Within DFT-r2SCAN, HfZrTa$_{4}$Mo$_{2}$C$_{6}$ (No. 6) (biaxially strained by +1.5% in the (010) plane) is found to have a density of states within about 0.4 eV of the Fermi level of 0.269 states/eV per atom, an energy relative to the unstrained cell of 9.868 meV/atom and a mean in-plane stress, positive in tension of 8.252 GPa.

Within r²SCAN+rVV10, Pd3Pt3Al8 (P2/m) is found to have a density of states within about 0.4 eV of the Fermi level of 0.255 states/eV per atom.

AgPtB (No. 164) (-1% uniaxial strain parallel to [11$\bar{2}$0]) was studied in DFT-HSE06 (remark: doubtful: the cells may differ in a second way, such as a distortion that only some of them made, so their differences needn't come from the stated change), where its density of states within about 0.4 eV of the Fermi level equals 0.312 states/eV per atom.

Within TASK, ordered TiSe$_{1.5}$Te$_{0.5}$ (No. 187) (in the unit cell of Mo$_{2}$Se$_{3}$Te) is found to have a density of states within about 0.4 eV of the Fermi level of 0.522 states/eV per atom.